## amorphous Ga-Zn-O with Ga:Zn = 1:2, Zn atom (bonded to 5 O; 3.97 Å from the defect) at an O vacancy (charge 0; the missing O was bonded to 3 Ga; nearest metals Ga at 1.4 Å, Ga at 1.7 Å, Ga at 2.4 Å, Zn at 3.4 Å and Zn at 3.7 Å)
HSE06 on r2SCAN geometries results
remark: such values missed their lab check; a learned potential made the glass; includes a lasting rearrangement of the glass
quadrupole coupling C_Q of ⁶⁷Zn: 29.1 MHz

## a-InGaZnO (In:Ga:Zn = 5:1:6), Zn atom (bonded to 4 O; 3.86 Å from the defect) at an O vacancy (charge +2; the missing O was bonded to 2 In and 2 Zn; nearest metals Zn at 2.2 Å, In at 2.2 Å, Zn at 2.6 Å, In at 2.6 Å and Ga at 3.3 Å)
LAK on r2SCAN geometries results
remark: such values missed their lab check; a learned potential made the glass
quadrupole coupling C_Q of ⁶⁷Zn: 15.7 MHz

## amorphous In-Zn-O with In:Zn = 5:1, Zn atom (bonded to 3 O; to 4 O without the defect; 1.59 Å from the defect) (the lower in coupling of 2 such) at an O vacancy (charge 0; the missing O was bonded to 1 In and 2 Zn; nearest metals Zn at 1.6 Å, Zn at 1.6 Å, In at 1.8 Å, In at 3.1 Å and In at 3.6 Å)
DFT (r2SCAN) results
remark: such values missed their lab check; a learned potential made the glass
quadrupole coupling C_Q of ⁶⁷Zn: -16.0 MHz
field-gradient asymmetry η: 0.18

## amorphous In-Ga-Zn oxide (In:Ga:Zn = 2:1:3), Zn atom (neighbours O at 1.88, 2.00 and 2.08 Å; H at 1.62 Å; nearest metal In at 2.82 Å; 1.62 Å from the defect) at interstitial H (charge -1; as H on metal; nearest metals Zn at 1.6 Å, In at 1.9 Å, Zn at 2.4 Å, Zn at 2.5 Å and Ga at 2.9 Å)
LAK on r2SCAN geometries results
remark: such values missed their lab check; a learned potential made the glass; usually not the lowest form at this charge
quadrupole coupling C_Q of ⁶⁷Zn: -28.1 MHz
field-gradient asymmetry η: 0.22

## a-InGaZnO (In:Ga:Zn = 1:3:6), Zn atom (bonded to 4 O; 2.90 Å from the defect) at an O vacancy holding one H (charge +1; as H on metal; the missing O was bonded to 4 Zn; nearest metals Zn at 2.0 Å, Zn at 2.0 Å, Zn at 2.9 Å, Zn at 2.9 Å and Zn at 3.3 Å)
LAK on r2SCAN geometries results
remark: such values missed their lab check; a learned potential made the glass; the sign means little, as η is near 1
quadrupole coupling C_Q of ⁶⁷Zn: 24.3 MHz

## a-InGaZnO (In:Ga:Zn = 1:1:4), Zn atom (neighbours O at 1.95, 1.96 and 2.00 Å; H at 1.58 Å; nearest metal Zn at 2.81 Å; 1.58 Å from the defect) at an O vacancy with one H 4.2 Å away (charge -1; as H on metal; the missing O was bonded to 4 Zn; the metals nearest to the vacant site are Zn at 1.5 Å, Zn at 1.7 Å, In at 2.1 Å, Zn at 2.7 Å and Zn at 3.3 Å)
HSE06 on r2SCAN geometries results
remark: such values missed their lab check; a learned potential made the glass; it may ionize in a larger cell; metals trap two of the electrons, and in HSE06 such forms are almost never as stable as charge +1; the sign means little, as η is near 1
quadrupole coupling C_Q of ⁶⁷Zn: -14.9 MHz
field-gradient asymmetry η: 0.97

## amorphous In-Zn-O with In:Zn = 1:3, Zn atom (bonded to 4 O; 3.97 Å from the defect) at interstitial H (charge -1; as H on metal; nearest metals Zn at 1.7 Å, In at 1.9 Å, Zn at 2.2 Å, In at 2.5 Å and Zn at 2.9 Å)
LAK on r2SCAN geometries results
remark: such values missed their lab check; a learned potential made the glass; usually not the lowest form at this charge
quadrupole coupling C_Q of ⁶⁷Zn: 26.5 MHz

## amorphous Ga-Zn oxide (Ga:Zn = 1:1), Zn atom (bonded to 4 O; 3.90 Å from the defect) at an O vacancy (charge +2; the missing O was bonded to 2 Ga and 1 Zn; nearest metals Zn at 2.5 Å, Ga at 2.9 Å, Ga at 2.9 Å, Zn at 2.9 Å and Ga at 3.1 Å)
LAK on r2SCAN geometries results
remark: such values missed their lab check; a learned potential made the glass; includes a lasting rearrangement of the glass
quadrupole coupling C_Q of ⁶⁷Zn: 36.4 MHz